Simulation summary

bare, unpassivated (100) TiN, C atom (in C2H6N; bonded to 3 H and N; one of 2 alike) of the adsorbed product of the step Sn(NMe2)4 → Sn(NMe2)3* + NMe2*, adsorbate coverage of 0.86 per nm² by r2SCAN+rVV10 (remark: the product may have lower forms) → shortest C–H bond 1.09 Å, max. C-H bond distance 1.11 Å, bond length d(C-N) 1.44 Å, z coordinate relative to the highest non-hydrogen atom of the slab without adsorbate 2.9 Å
hydroxylated α-Al2O3(0001), with 15.3 bridging OH per nm², C atom (in a molecule with no bond to the surface; bonded to 2 H, O and C) of intact adsorbed BuOH, coverage 0.73 per nm² by r2SCAN+rVV10 → shortest C–H bond 1.09 Å, max. C-H bond distance 1.10 Å, bond length d(C-O) 1.42 Å, carbon–carbon bond length 1.52 Å, z coordinate relative to the highest non-hydrogen atom of the slab without adsorbate 3.5 Å
β-Si3N4 (10-10) surface without adsorbates, C atom (in C2H5Zn; bonded to 3 H and C) of reacted ZnEt2 (split into C2H5Zn (on N) and C2H5 (on Si)), adsorbate coverage of 0.76 per nm² by r2SCAN+rVV10 (remark: other products may be lower) → shortest C–H bond 1.09 Å, max. C-H bond distance 1.10 Å, carbon–carbon bond length 1.53 Å, z coordinate relative to the highest non-hydrogen atom of the slab without adsorbate 3.3 Å
clean rutile SnO2(110) surface, C atom (in C9H17HfN2; bonded to 3 H and N; C-N 1.41 Å) of reacted HfCp(NMe2)3 (split into C9H17HfN2 (on O) and C2H6N (on Sn)), adsorbate coverage of 0.78 per nm² by r2SCAN+rVV10 (remark: other products may be lower) → shortest C–H bond 1.09 Å, max. C-H bond distance 1.15 Å, z coordinate relative to the highest non-hydrogen atom of the slab without adsorbate 1.7 Å
Ru(0001)-(2×2) with 0.25 ML of O in hcp sites, C atom (bonded to 3 H and C; C-C 1.52 Å) of intact adsorbed ZnEt2, adsorbate coverage of 0.57 per nm² by r2SCAN+rVV10 (remark: at best metastable, as a reacted form is lower) → shortest C–H bond 1.09 Å, max. C-H bond distance 1.13 Å, z coordinate relative to the highest non-hydrogen atom of the slab without adsorbate 1.7 Å
pristine (-111) facet of m-HfO2, C atom (bonded to 2 H, C and S) of intact adsorbed BuSH, adsorbate coverage of 0.76 per nm² by r2SCAN+rVV10 → shortest C–H bond 1.09 Å, max. C-H bond distance 1.10 Å, carbon–carbon bond length 1.52 Å, bond length d(C-S) 1.82 Å, z coordinate relative to the highest non-hydrogen atom of the slab without adsorbate 2.0 Å
pristine copper (111) substrate, C atom (bonded to 3 H and C; one of 3 alike) of intact adsorbed AsH2(tBu), adsorbate coverage of 1.14 per nm² by r2SCAN+rVV10 → shortest C–H bond 1.09 Å, max. C-H bond distance 1.10 Å, carbon–carbon bond length 1.52 Å, z coordinate relative to the highest non-hydrogen atom of the slab without adsorbate 3.5 Å
(101)-oriented α-cristobalite SiO2 with 4.9 × 10¹⁴ surface OCH3 groups/cm², surface C atom (bonded to 2 H and O, and to O of the adsorbate; 0.1 Å below the adsorbate-free surface's top heavy atom) beside reacted atomic O (turned into OH (with H from the slab, on C)), adsorbate coverage of 0.61 per nm² by r2SCAN+rVV10 (remark: other products may be lower) → shortest C–H bond 1.09 Å, max. C-H bond distance 1.10 Å, bond length d(C-O) 1.43 Å, length of the C-O bond to the adsorbed species 1.38 Å